Computed values

Ba2ThZrO6 (Fm-3m) / HSE06 hybrid DFT / net magnetization: 0.0 Bohr magnetons per atom
BaAgF4 (I4/mcm) / r²SCAN+rVV10 / net magnetization: 0.0 Bohr magnetons per atom